We ran HSE06 on ordered AgCl0.5I0.25Br0.25 (Aem2) and found that its calculated energy gap is 2.38 eV.